DFT results

Calculations on the reaction O-H* + MoOCl4 → O-MoOCl3* + HCl at a full inhibitor layer of bis(dimethylamino)dimethylsilane (bound by SiMe2(NMe2)2 + H* → SiC4H12N* + C2H7N; 2.1 per nm²), less one molecule per cell, on amorphous SiO2 with 4.1 OH per nm² (1.45 nm² cell, gas at 10 Pa) with transition-state theory on HSE06-D3(BJ)//r²SCAN+rVV10 (remark: not checked against measurements; its electronic state is in doubt; one patch of a glass that a learned potential made; the adsorbed precursor is ionized, so this holds only at about one per cell; the reference layer relaxed to a lower form; the slab has a lower form; with estimated vibrations) yield a Arrhenius activation energy of the reaction from the adsorbed state (400 °C) of 0.96 eV and a log10 of the rate constant of the reaction from the adsorbed state in s⁻¹ (400 °C) of 5.7.